DFT results

With r2SCAN+rVV10, we obtain for a two-dimensional (2D) nanosheet of PbAt2 [R-3m] (2-layer) a mean distance to the closest neighbouring atom of 3.313 angstrom, a vertical distance between the top and bottom atoms of 11.27 angstrom and an average layer spacing d_avg of 7.324 angstrom.
With r2SCAN, we obtain for YNbN2(010) [Pnma] (8.1 Å thick) a mean distance to the closest neighbouring atom of 2.107 angstrom, a slab thickness between the outermost nuclei of 6.492 angstrom and a minimum distance between any two atoms of 1.967 angstrom.
With HSE06, we obtain for Cs2MoOF5(100) [I4mm] (12.9 Å thick) a mean distance to the closest neighbouring atom of 2.155 angstrom, a slab thickness between the outermost nuclei of 12.36 angstrom and a minimum distance between any two atoms of 1.686 angstrom.
Calculations on the (110) surface of CrFeSi [F-43m] (5.6 Å film) with r2SCAN (remark: doubtful) yield a mean distance to the closest neighbouring atom of 2.298 angstrom, a slab thickness between the outermost nuclei of 3.860 angstrom and a minimum distance between any two atoms of 2.282 angstrom.
With r2SCAN, we obtain for BaPdAs(11-20) [P-6m2] (10.8 Å thick) a mean distance to the closest neighbouring atom of 2.750 angstrom, a slab thickness between the outermost nuclei of 8.817 angstrom and a minimum distance between any two atoms of 2.422 angstrom.
With r2SCAN, we obtain for the (001) surface of TaMo3 [P4/nmm] (12.7 Å film) a mean distance to the closest neighbouring atom of 2.693 angstrom, a slab thickness between the outermost nuclei of 10.90 angstrom and a minimum distance between any two atoms of 2.676 angstrom.
With HSE06, we obtain for YCuSe2(11-20) [P3m1] (8.1 Å thick) a mean distance to the closest neighbouring atom of 2.492 angstrom, a slab thickness between the outermost nuclei of 6.628 angstrom and a minimum distance between any two atoms of 2.375 angstrom.
Calculations on the (100) surface of Fe3Ni2 [Pmna] (6.0 Å film) with PBEsol yield a mean distance to the closest neighbouring atom of 2.357 angstrom, a slab thickness between the outermost nuclei of 4.017 angstrom and a minimum distance between any two atoms of 2.336 angstrom.
With PBEsol, we obtain for RuFeSi(100) [Cmcm] (3.8 Å thick) a mean distance to the closest neighbouring atom of 2.326 angstrom, a slab thickness between the outermost nuclei of 2.787 angstrom and a minimum distance between any two atoms of 2.324 angstrom.
With r2SCAN, we obtain for MgNiSi(010) [Pnma] (4.0 Å thick) a mean distance to the closest neighbouring atom of 2.306 angstrom, a slab thickness between the outermost nuclei of 2.106 angstrom and a minimum distance between any two atoms of 2.168 angstrom.
Calculations on CaSn2Bi2(10-11) [R-3m] (3.9 Å thick) with r2SCAN yield a mean distance to the closest neighbouring atom of 2.854 angstrom, a slab thickness between the outermost nuclei of 3.433 angstrom and a minimum distance between any two atoms of 2.755 angstrom.
With PBEsol, we obtain for the (101) surface of IrCo4 [I4/mmm] (7.6 Å film) a mean distance to the closest neighbouring atom of 2.388 angstrom, a slab thickness between the outermost nuclei of 6.697 angstrom and a minimum distance between any two atoms of 2.342 angstrom.
Calculations on Mg5Rh6Sn(010) [Cmmm] (19.7 Å thick) with r2SCAN yield a mean distance to the closest neighbouring atom of 2.664 angstrom, a slab thickness between the outermost nuclei of 17.84 angstrom and a minimum distance between any two atoms of 2.612 angstrom.
With PBEsol, we obtain for M-GdTaO4(010) (16.5 Å thick) a mean distance to the closest neighbouring atom of 1.948 angstrom, a slab thickness between the outermost nuclei of 15.71 angstrom and a minimum distance between any two atoms of 1.842 angstrom.
Calculations on the (11-20) surface of Ba2IrNiZn6 [R-3m] (9.9 Å film) with r2SCAN yield a mean distance to the closest neighbouring atom of 2.550 angstrom, a slab thickness between the outermost nuclei of 8.899 angstrom and a minimum distance between any two atoms of 2.303 angstrom.
Calculations on CoNi5(001) [P2/m] (12.0 Å thick) with PBEsol yield a mean distance to the closest neighbouring atom of 2.423 angstrom, a slab thickness between the outermost nuclei of 9.950 angstrom and a minimum distance between any two atoms of 2.408 angstrom.